Calculated properties

Q: What does r2SCAN+rVV10 give for the clean Ta(110) surface after uptake of 19.6 O atoms/nm² (0.92 nm² cell) (remark: a rebuilt layer, which a real surface needn't reach; from a provisional projection)?
A: The mean ICOHP of the intact Ta–Ta back bonds before modification, for surface Ta bonded to 1 O of the added atoms is -2.11 eV and the mean ICOHP per intact Ta–Ta back bond in the modified surface, surface Ta carrying 1 added O is -1.90 eV.